| compound | space group | case | experiment | functional | remark | result |
|---|---|---|---|---|---|---|
| CdO | F-43m | (110) surface, 9.0 Å film | bulk CdO (Fm-3m): optical gap 2.1 eV (mostly optical values, may exceed electronic gap) | r²SCAN | - | calculated band gap 0.75 eV |
| Si2CGe | #8 | neutral antisite Si on the C sublattice, (10-10) biaxial strain ε = +2% (indexed on the ordered crystal's axes), 32 atoms per cell | - | PBE | - | mean outward shift of the defect site's first shell of neighbours 0.331 Å; largest shift of a host atom 0.445 Å |
| AlNbN2Br2 | #6 | sheet, 1 monolayer | - | SevenNet-l3i5 (machine-learned potential) | doubtful: it includes the strain energy of another functional's geometry | formation energy -0.83 eV per atom |
| LaCu2In | Fm-3m | neutral La vacancy, 32-atom cell, from the pure elements | - | PBE | doubtful: it includes the strain energy of another functional's geometry | formation energy 0.88 eV |